Calculated properties

PBEsol predicts that In4SbAs3 (space group Pm-3m) has a D(E) averaged from about 0.4 eV below to about 0.4 eV above EF of 0.526 states/eV per atom, a maximum zone-centre phonon frequency ω_max of the modelled cell of 175.9 cm^-1 and an energy of mixing ΔE_mix (reference states: InAs and InSb, both in space group Fm-3m) of 36.61 meV/atom. r²SCAN gives ordered Cd0.125Zn0.875S0.875Se0.125 (space group P3m1) a formation energy per atom of -0.94 eV atom⁻¹. HSE06 gives Ga4NPAs2 (space group P-42m) (remark: doubtful) a computed band-gap energy of 0.41 eV. BLYP predicts that CaCrMnP2 (calcium chromium manganese phosphide) (space group I-4m2) (under biaxial strain of -1.5% in the (100) plane) has a net magnetization of 0.59 μ_B/atom. r²SCAN predicts that ordered Mg0.5Zn0.5Hf0.25Zr1.75 (space group I4mm) has a formation energy per atom of -0.10 eV atom⁻¹. HSE06 gives Y3AgGa2 intermetallic (space group P4/mmm) a lowest zone-centre optic mode frequency (negative when imaginary) of 73.87 cm^-1. HSE06 predicts that ordered Mg0.75Cd0.125Zn0.125Se (space group P4/mmm) (in the Mg6CdZnS8 lattice) has a computed band-gap energy of 0.39 eV. PBEsol+DMFT gives Ti (titanium) (space group Pm-3n) a max. long-lived d moment (PM state) of 0.463 Bohr magnetons, a maximum short-time (τ = 0) d-shell moment of 1.723 Bohr magnetons and a ratio of the quasiparticle effective mass to the band mass of 1.354. HSE06 predicts that Cr2Zn intermetallic (space group I4/mmm) (remark: not the ground state; doubtful; without LO-TO splitting) has a top zone-centre optical mode of 335 cm^-1. optB88-vdW gives V5Mo intermetallic (space group P-3m1) (under biaxial strain of +2.4% in the (0001) plane) an average volume per atom of 13.9 Å^3/atom. HSE06 gives HfVF6 (space group Fm-3m) (remark: doubtful: it includes the strain energy of another functional's geometry) a formation energy per atom of -3.77 eV atom⁻¹. PBEsol predicts that ordered In0.75Ga0.25P0.5Sb0.5 (space group Cm) (under 2 GPa) (remark: without LO-TO splitting) has a top zone-centre optical mode of 330 cm^-1. LDA gives Co4Pt intermetallic (space group Immm) (in the Co4Ni lattice) a D(E) averaged from about 0.2 eV below to about 0.2 eV above EF of 1.155 states/eV per atom, a spin polarization P close to the Fermi level of -42.66 % and a maximum spin magnetic moment on a single atom of 1.556 Bohr magnetons. rVV10 predicts that Sb2Se2Te (space group R3m) (under uniaxial strain of -1.2% in the [1-100] direction) (remark: without LO-TO splitting) has a top zone-centre optical mode of 179 cm^-1. MS-B86bl predicts that Zr2PdSb3 (zirconium palladium antimonide) (space group P-4m2) (under biaxial strain of +1.5% in the (001) plane) has an average volume per atom of 22.5 Å^3/atom. SOGGA11 predicts that V6GaSb (vanadium gallium antimonide) (space group Pm-3) has a D(E) averaged from about 0.2 eV below to about 0.2 eV above EF of 1.671 states/eV per atom.